Calculated properties

According to DFT-PBE, CdZnAl4O8 (C2/m) has a density of 4.732 g/cm3, a mean nearest-neighbour (NN) spacing of 1.887 Å, a cell length a of 10.10 Å, a length of lattice vector b of 5.959 Å, a c-axis lattice parameter of 5.802 Å and an angle β between the conventional lattice vectors a and c of 123.7 degrees.

According to PBEsol0, AlCl3 (No. 12) (with -1.5% equibiaxial strain applied parallel to (001)) has a computed max. energy gap near EF of 7.228 eV and a computed gap between the highest occupied and lowest unoccupied levels of 7.228 eV.